First-principles data

YRuPO (#129), biaxially strained by +0.5% in the (001) plane
functional: r2SCAN
out-of-plane strain normal to (001): -0.567 %

GeSiO₄ (#109), biaxially strained by +3% in the (001) plane
functional: r2SCAN
out-of-plane strain normal to (001): -1.485 %

RuIrNi₃Al₅ (#99), biaxially strained by +3% in the (001) plane
functional: r2SCAN
out-of-plane strain normal to (001): -3.026 %

TiPt₇ (#139), biaxially strained by -0.5% in the (001) plane
functional: r2SCAN
out-of-plane strain normal to (001): 0.602 %